Calculated properties

Crystal & Symmetry & Method & N(E) within ~0.4 eV of E$_F$ [states/eV per atom] \\
\hline
Ta$_3$S$_2$ & I4/mmm & vdW-DF2 & 0.573 \\